r2SCAN+rVV10 gives Cs3W5S10F3 (P-1, no. 2) an enthalpy of formation of -1.45 eV per atom.
r2SCAN+D4 predicts that Si(CN)Br3 (R3m) has an enthalpy of formation of -0.35 eV per atom.
r2SCAN+U predicts that Na3LiMn2O6 (C2/m, no. 12) has an enthalpy of formation of -2.03 eV per atom.
DFT-r2SCAN predicts that KCaPd2H6 (Fm-3m, no. 225) has an enthalpy of formation of -0.42 eV per atom.
DFT-r2SCAN gives Li2LuPd (F-43m, no. 216) an enthalpy of formation of -0.32 eV per atom.
r2SCAN+U gives Sr3MnO5 (P4/mmm, no. 123) an enthalpy of formation of -2.80 eV per atom.
DFT-r2SCAN predicts that PaIr2Ga (Pnma, no. 62) has an enthalpy of formation of -0.74 eV per atom.
r2SCAN+rVV10 predicts that Tl2MgNiCl6 (P-3m1, no. 164) has an enthalpy of formation of -1.50 eV per atom.
DFT-PBEsol gives Ti5Be2B4 (Immm, no. 71) an enthalpy of formation of -0.68 eV per atom.
r2SCAN+rVV10 predicts that AuInSe2 (P-4m2) has an enthalpy of formation of -0.33 eV per atom.
r2SCAN+rVV10 predicts that Sr2CaBr6 (Pbcn, no. 60) has an enthalpy of formation of -2.35 eV per atom.
DFT-r2SCAN gives ScRh3B (Pmm2) an enthalpy of formation of -0.76 eV per atom.
DFT-PBE gives NdSmLu2O6 (P2_1/m, no. 11) an enthalpy of formation of -3.41 eV per atom.
DFT-r2SCAN gives LaFeGe3 (I4mm, no. 107) (spin polarization neglected) an enthalpy of formation of -0.42 eV per atom.
r2SCAN+rVV10 gives thenardite-type Cd2SiO4 an enthalpy of formation of -2.12 eV per atom.
DFT-r2SCAN gives CeCuNTe (P4/nmm, no. 129) an enthalpy of formation of -1.15 eV per atom.
r2SCANh gives SrCa2Ti2O7 (I4/mmm, no. 139) an enthalpy of formation of -3.42 eV per atom.
r2SCAN+rVV10 gives Li2CoBr2Cl2 (Imma) an enthalpy of formation of -1.45 eV per atom.
DFT-HSE06 gives Ba2CaTeO6 (Fm-3m) an enthalpy of formation of -2.43 eV per atom.
r2SCAN+D3 gives LiSrBi (Pnma, no. 62) an enthalpy of formation of -1.03 eV per atom.
r2SCAN+rVV10 predicts that InSb (P-3m1, no. 164) has an enthalpy of formation of -0.15 eV per atom. Measurements on InSb (cubic, F-43m) find a formation enthalpy of -30.5 kJ/mol, or -0.158 eV/atom (298 K).
r2SCAN+U predicts that Ba2MnTcO6 (P-6m2) has an enthalpy of formation of -2.51 eV per atom.
r2SCAN+U predicts that NaMnF3 (Fdd2, no. 43) has an enthalpy of formation of -2.92 eV per atom.
r2SCAN+rVV10 predicts that CdPoO3 (P2_13, no. 198) has an enthalpy of formation of -1.17 eV per atom.